DFT results

With PET-OMat-S (machine-learned potential), we obtain for BaSc₂Ag₃ (P4/mmm) a bulk modulus B of 52 GPa. Calculations on LaAuZn2Sn (I4mm) with HSE yield a bulk modulus B of 77 GPa. With r²SCAN, we obtain for MgAu₂Al (P4/mmm) a bulk modulus B of 117 GPa. Calculations on Y2Au2In (Cmmm) with HSE yield a bulk modulus B of 75 GPa. With PET-OMat-S (machine-learned potential), we obtain for Mn2Pt3 (I4/mmm) (remark: not the ground state) a bulk modulus B of 160 GPa. Calculations on Pb₄SnTe₅ (I4/mmm) with MACE-MPA-0 (machine-learned potential) yield a bulk modulus B of 38 GPa. Calculations on Bi₂In₂SO₅ (P1) with GGA-PBEsol yield a bulk modulus B of 86 GPa. With GGA-PBEsol, we obtain for LaCu₂P₂ (P-3m1) a bulk modulus B of 107 GPa. Calculations on BaRhCoSb2 (I-4m2) with HSE yield a bulk modulus B of 58 GPa. With MACE-MPA-0 (machine-learned potential), we obtain for ZrTi₅O₆ (P-62m) a bulk modulus B of 175 GPa. With GGA-PBEsol, we obtain for Sc₂HfCu₂ (P-3m1) a bulk modulus B of 90 GPa. Calculations on ScBiSbInO₆ (R3) with GGA-PBEsol yield a bulk modulus B of 62 GPa. Calculations on MgCu2SiSe4 (I-42m) with MACE-MPA-0 (machine-learned potential) yield a bulk modulus B of 60 GPa. Calculations on TiNb₂B₆ (R-3m) with GGA-PBEsol yield a bulk modulus B of 292 GPa. With MACE-MPA-0 (machine-learned potential), we obtain for ZnIn₄P₄S (R3m) a bulk modulus B of 65 GPa. With GGA-PBEsol, we obtain for KAgAcScSe4 (P2/m) a bulk modulus B of 48 GPa.